zirconium triiodide [P6_3/mcm] | r2SCAN+D3 | bulk modulus 15 GPa
intermetallic YbPd2Sn [Fm-3m] | r2SCAN | density 11.07 g/cm³ | energy above competing phases 17 meV/atom | cohesive energy 4.17 eV/atom | states at Fermi level 1.55 per eV per atom
intermetallic TaNi4Be [P4/nmm] | r2SCAN | formation energy -0.4 eV per atom
RhTi23O48 [Cm], (001) surface, on: anion | r2SCAN+U | adsorption energy of H on an anion -1.58 eV
rubidium tantalum tungsten nitride (Rb4Ta5W10N20) [Amm2] | r2SCAN+rVV10 | formation energy -0.8 eV per atom
AcRh2Si2 [I4/mmm] | r2SCAN | shear modulus 68 GPa | Young's modulus 170 GPa
strontium platinum antimonide (SrPtSb) [P-6m2] | r2SCAN+rVV10 | bulk modulus 70 GPa
Cd(SH)Cl [P6_3mc] | r2SCAN+rVV10 | electrons' distance to the next band at their edge 1.45 eV | holes' least distance to the next band, among the states near their edge 0.00 eV | hole mass in the lightest direction 1.51 mₑ | hole mass in the heaviest direction 9.46 mₑ | distance from the holes' edge to the other spin's 0.00 eV | holes' distance to the next band at their edge 0.00 eV
chalcopyrite BeGeP2 | evGW0 | theoretical band gap 1.9 eV
Ag2Nb3O7F3 [P2_1] | r2SCAN | bulk modulus 53 GPa
CsBa2Sr(CN2)(N3)F4 [Cmme], (0 0 1) facet | r2SCAN+rVV10 | semilocal ionisation energy 1.87 eV | semilocal electron affinity -1.25 eV
barium calcium silver oxide (Ba7Ca8AgO16) [Pm] | r2SCAN | shear modulus 36 GPa | Young's modulus 94 GPa
calcium lead nitride (CaPbN2) [R-3m] | r2SCAN+rVV10 | formation energy -0.2 eV per atom
hafnium tungsten oxide (Hf7WO16) [P1] | r2SCAN | bulk modulus 235 GPa
potassium lithium vanadium telluride (KLi2VTe4) [I-42m], (1 1 0) facet | r2SCAN+rVV10 | surface energy 0.3 J/m²
potassium platinum oxide (K2PtO2) [I4/mmm] | HSE06 | theoretical band gap 2.4 eV